DFT results

SevenNet-0 (machine-learned potential) predicts that Al4Ni3Ru2W (P4mm) has a cell volume per atom of 13.0 Å³ per atom.
rev-vdW-DF2 predicts that Mo2S3Te3Zr (P3m1) has an E_f of -0.64 eV atom⁻¹.
r²SCAN gives C4HfPZr7 (R3m) a D_calc of 6.640 g/cm³, an average nearest-neighbour interatomic distance of 2.314 Å, a lattice constant a of 6.731 Å, a length of lattice vector c of 17.13 Å and an average distance from the P site to its 6 nearest neighbors of 2.535 Å.
rVV10 predicts that tin tetrafluoride (C2/c) (at 3 GPa) has an electron effective mass m* of 0.45 m₀.